{"formula": "nickel germanide Ni5Ge2", "sg": "Cccm, orthorhombic", "case": "neutral Ge monovacancy (V_Ge), Ni-rich limit, 28-atom supercell", "xc": "r2SCAN", "formation energy [eV]": 1.79}
{"formula": "InNiGe", "sg": "F-43m", "case": "neutral Ge-on-In antisite, 24-atom cell, from the pure elements", "xc": "optB86b-vdW", "remark": "doubtful: it includes the strain energy of another functional's geometry", "formation energy [eV]": -0.26}